Crystal & Symmetry & Theory & Result \\
\hline
orthorhombic CaMg$_{7}$Zn$_{5}$ & Imm2, #44 & r²SCAN & mean Bader effective charge Q$_{B}$ of Ca 1.28 e; mean Bader effective charge Q$_{B}$ of Zn -1.83 e \\
PrCo2B2 (praseodymium cobalt boride) & No. 139 & r²SCAN & mean Bader effective charge Q$_{B}$ of Pr 1.57 e; mean Bader effective charge Q$_{B}$ of Co -0.17 e; mean Bader effective charge Q$_{B}$ of B -0.62 e \\
monoclinic K$_{3}$Cu$_{3}$Ta$_{2}$S$_{8}$ & C2/c, #15 & r2SCAN+rVV10 & mean Bader effective charge Q$_{B}$ of K 0.85 e; mean Bader effective charge Q$_{B}$ of Cu 0.46 e; mean Bader effective charge Q$_{B}$ of Ta 1.95 e; mean Bader effective charge Q$_{B}$ of S -0.98 e \\
tetragonal Cs$_{2}$KMnF$_{6}$ & I4/mmm, #139 & r2SCAN+U & mean Bader effective charge Q$_{B}$ of Cs 0.92 e; mean Bader effective charge Q$_{B}$ of K 0.89 e; mean Bader effective charge Q$_{B}$ of Mn 2.04 e; mean Bader effective charge Q$_{B}$ of F -0.79 e \\
AgIO3 & Pbca & r2SCAN+rVV10 & mean Bader effective charge Q$_{B}$ of Ag 0.70 e; mean Bader effective charge Q$_{B}$ of I 2.68 e; mean Bader effective charge Q$_{B}$ of O -1.13 e \\
orthorhombic BaPdScSe$_{3}$ & Pnma, #62 & r2SCAN+rVV10 & mean Bader effective charge Q$_{B}$ of Ba 1.42 e; mean Bader effective charge Q$_{B}$ of Pd -0.05 e; mean Bader effective charge Q$_{B}$ of Sc 1.79 e; mean Bader effective charge Q$_{B}$ of Se -1.06 e \\
monoclinic Mn(SO$_{4}$)(OH)·2H$_{2}$O & P2$_{1}$/c, #14 & r2SCAN+U+rVV10 & mean Bader effective charge Q$_{B}$ of Mn 1.95 e; mean Bader effective charge Q$_{B}$ of H 0.65 e; mean Bader effective charge Q$_{B}$ of S 4.10 e; mean Bader effective charge Q$_{B}$ of O -1.33 e \\
orthorhombic Na$_{3}$Ba$_{2}$SrBiSb$_{2}$ & Amm2, #38 & r2SCAN+rVV10 & mean Bader effective charge Q$_{B}$ of Na 0.77 e; mean Bader effective charge Q$_{B}$ of Ba 1.24 e; mean Bader effective charge Q$_{B}$ of Sr 1.38 e; mean Bader effective charge Q$_{B}$ of Bi -2.09 e; mean Bader effective charge Q$_{B}$ of Sb -2.04 e \\
Y2Sc3Pt2 & C2/m & r²SCAN & mean Bader effective charge Q$_{B}$ of Y 1.25 e; mean Bader effective charge Q$_{B}$ of Sc 1.05 e; mean Bader effective charge Q$_{B}$ of Pt -2.82 e \\
cubic Rb$_{2}$KRhF$_{6}$ & Fm$\bar{3}$m, #225 & r²SCAN & mean Bader effective charge Q$_{B}$ of Rb 0.92 e; mean Bader effective charge Q$_{B}$ of K 0.89 e; mean Bader effective charge Q$_{B}$ of Rh 1.65 e; mean Bader effective charge Q$_{B}$ of F -0.73 e \\
triclinic FeP$_{3}$O$_{9}$ & P$\bar{1}$, #2 & r2SCAN+U & mean Bader effective charge Q$_{B}$ of Fe 2.08 e; mean Bader effective charge Q$_{B}$ of P 3.88 e; mean Bader effective charge Q$_{B}$ of O -1.53 e \\
orthorhombic Cu$_{8}$Au$_{4}$Ga & Pmm2, #25 & r²SCAN & mean Bader effective charge Q$_{B}$ of Cu 0.18 e; mean Bader effective charge Q$_{B}$ of Au -0.46 e; mean Bader effective charge Q$_{B}$ of Ga 0.36 e \\
NiPdP & P4/nmm & r²SCAN & mean Bader effective charge Q$_{B}$ of Ni 0.19 e; mean Bader effective charge Q$_{B}$ of Pd 0.07 e; mean Bader effective charge Q$_{B}$ of P -0.25 e \\
SrFe2Al10 & Cmcm & r²SCAN & mean Bader effective charge Q$_{B}$ of Sr 1.21 e; mean Bader effective charge Q$_{B}$ of Fe -2.48 e; mean Bader effective charge Q$_{B}$ of Al 0.38 e \\
tetragonal Y$_{2}$Ga$_{2}$Al & P4/mbm, #127 & r²SCAN & mean Bader effective charge Q$_{B}$ of Y 1.54 e; mean Bader effective charge Q$_{B}$ of Ga -1.56 e; mean Bader effective charge Q$_{B}$ of Al 0.05 e \\
Co2Ni9Ga & P4/mmm & r²SCAN & mean Bader effective charge Q$_{B}$ of Co 0.24 e; mean Bader effective charge Q$_{B}$ of Ni -0.10 e; mean Bader effective charge Q$_{B}$ of Ga 0.43 e \\